Calculated properties

- Ca2SnPb3Te6 (C2): optB88-vdW (remark: doubtful) electron effective mass 0.16 electron masses
- KLa$_{2}$NbO$_{6}$ (C2/m), biaxially strained by +3% in the (010) plane, cell otherwise fixed: hybrid DFT (HSE06) (remark: without LO-TO splitting) highest zone-center phonon 792 cm⁻¹
- AuGaSe$_{2}$ (P1), lattice parameters set to AuGaTe$_{2}$ values: DFT (LDA) calculated smallest direct gap 1.274 eV
- Sb$_{2}$B$_{3}$P$_{4}$As (R3m), lattice parameters set to Al$_{2}$B$_{3}$P$_{4}$As values: DFT (PBEsol) density of states within about 0.2 eV of the Fermi level 0.210 states/eV per atom
- RbF$_{2}$ (I4/mmm), ε_[100] = +1%, uniaxial: LDA (VWN) calculated band gap 0.00 eV
- Cu$_{3}$AsSe$_{2}$S$_{2}$ (Cmm2): r²SCAN-L density of states within about 0.4 eV of the Fermi level 0.487 states/eV per atom, energy of mixing from Cu3AsS4 and Cu3AsSe4 in the P-43m structure 5.970 meV/atom
- Ga$_{2}$Al$_{4}$N$_{5}$P (P3m1): DFT (PBEsol) elastic constant C33 311.2 GPa, elastic constant C44 72.36 GPa, Poisson's ratio (Hill average) 0.286, Vickers hardness (empirical estimate) 12.26 GPa, longitudinal speed of sound in a polycrystal 8.230 km/s, transverse speed of sound in a polycrystal 4.504 km/s
- YAgS$_{2}$ (P2/m): PET-OMat-S+D3(BJ) (machine-learned potential) shear modulus (Hill average) 17.85 GPa, Young's modulus (Hill average) 48.63 GPa, Poisson's ratio (Hill average) 0.362, longitudinal speed of sound in a polycrystal 4.104 km/s, transverse speed of sound in a polycrystal 1.907 km/s, elastic Debye temperature 228.0 K
- ScY$_{3}$Ga$_{2}$N$_{6}$ (P3m1), lattice parameters set to ScIn$_{3}$Ga$_{2}$N$_{6}$ values: DD-RSH-CAM calculated band gap 2.92 eV
- VReS3Te (P3m1): r²SCAN+D3(BJ)-ATM formation energy -0.61 eV per atom
- CaVB$_{4}$ (P6/mmm): hybrid DFT (HSE06) formation energy -0.48 eV per atom
- Ge2Si3C3 (P3m1): AM05 volume 12.8 Å³ per atom
- BeCdSe2 (P-4m2): hybrid DFT (HSE06) calculated smallest direct gap 2.501 eV
- NbRuSi (P4/nmm), on the lattice of NbCoSi: DFT (PBEsol) resistivity from phonons at 300 K (in the basal plane) 17.80 μΩ cm, resistivity from phonons at 300 K (along c) 62.22 μΩ cm, electron-phonon coupling constant λ 0.481, electrons' mean free path at 300 K 4.766 nm
- AuIrTe2 (R-3m): DFT (LDA) formation energy 0.21 eV per atom
- CdSe (Fm-3m), -2% biaxial strain in the (001) plane: PET-MAD-S 1.6 (machine-learned potential) energy relative to the unstrained cell 7.638 meV/atom, mean in-plane stress, positive in tension -2.803 GPa